Calculated properties

HF/rutile SnO2(110), hydroxylated (terminal OH: 4.7 nm⁻², bridging OH: 4.7 nm⁻²), undissociated, 0.78 molecules/nm² by r²SCAN+rVV10 (remark: partly dissociated, with a bond stretched by over 18%) -> shortest H-O bond length between adsorbate and surface 1.25 Å, shortest F-H···O hydrogen bond length, from adsorbate H to acceptor O 1.25 Å, largest Δr(F–H) upon adsorption 0.167 Å
atomic H adsorbed on fluorinated bixbyite Y2O3(111), with 9.3 F per nm², coverage 0.52 per nm² by r²SCAN+rVV10 (remark: a self-trapped state could be lower; the gap nearly closes, so it's sensitive to the cell and method; one of several forms of this termination) -> shortest H-O bond length between adsorbate and surface 0.96 Å